Calculations on triclinic Ca2ZrMoO6 in P-1 with r²SCAN+U yield a mean electron mass of 0.93 electron masses.
Calculations on benitoite-type BaTiGe3O9 with r2SCAN yield a mean electron mass of 2.00 electron masses.